Calculated properties

[r²SCAN] CoNi3GeSi3 (Pm), +3% biaxial strain in the (010) plane: calculated band gap = 0.00 eV